Pt5Rh3Ag (Fmm2, orthorhombic) by DFT-HSE06 -> energy of formation 0.1 eV/atom
Al3Ga3N5As (P3m1, trigonal), neutral Al monovacancy (site 3 of 3), 48-atom supercell by DFT-r2SCAN -> largest shift of a host atom 0.387 Å
SnSc3O (Pm-3m, cubic), substitutional H on the O site, substitution level 1/8 by OFR2 -> density of states within about 0.4 eV of the Fermi level 0.887 states/eV per atom
AlW4Ta5 (P4/mmm, tetragonal) by DFT-PBEsol -> computed band gap 0.0 eV
AlB2-type TiB2 (P6/mmm), (10-11) surface, 8.1 Å film by HSE12s -> computed band gap 0.0 eV; vs experimental value: bulk TiB2 (P6/mmm): band gap = 0 eV (a metal, no gap)
InPtMg (F-43m, cubic) by PET-OMat-S (machine-learned potential) -> lowest optical phonon at the zone centre (negative if imaginary) 127.9 cm⁻¹
CdSrRaSb2 (110) (Cmc21, orthorhombic), t_film = 9.4 Å by DFT-r2SCAN -> ionization energy 3.1 eV
InIr2Nb2 (100) (P4/mbm, tetragonal), t_film = 11.5 Å by r²SCAN+D3(BJ)-ATM -> work function 4.2 eV
Zr3Au2In (P4/mmm) by DFT-HSE06 -> density of states within about 0.4 eV of the Fermi level 0.724 states/eV per atom
AlAg3 (P-6m2, hexagonal) by HISS -> computed band gap 0.0 eV
SnNiFeO4 (Imma, orthorhombic) by DFT-r2SCAN -> spin polarisation near the Fermi level -94.49 %, largest spin moment on one atom 3.354 μB
ZrAg2K2Te4 (C2, monoclinic), neutral Ag monovacancy (site 2 of 2), 36-atom supercell by vdW-DF2 -> computed widest gap near the Fermi level 1.394 eV, computed gap between filled and empty levels 0.000 eV